orthorhombic ordered Cd0.25Zn0.75S0.5Se0.5 (space group Pmm2) by DFT-PBEsol -> average volume per atom 22.0 A^3/atom
Sr2Sc2O5 (space group P4/mmm), -2.25% biaxial strain in the (100) plane by DFT (r2SCAN) -> average volume per atom 14.1 A^3/atom
orthorhombic Ag5PO4F2 (space group Amm2), -1.5% uniaxial strain parallel to [100] by DFT-PBEsol -> average volume per atom 13.6 A^3/atom
Ta2W9Mo (space group P-3m1) by EAM (force field) -> average volume per atom 16.1 A^3/atom